DFT results

We ran r2SCAN on sodium magnesium zinc arsenide (Na2MgZnAs2) (P-4m2) and found that its reciprocal of the direction-averaged inverse hole effective mass is 0.262 m₀. We ran PBEsol on strontium zinc oxide (R-3m) and found that its frequency of the lowest Γ-point optical mode (negative values denote imaginary frequencies) is 117.5 cm⁻¹.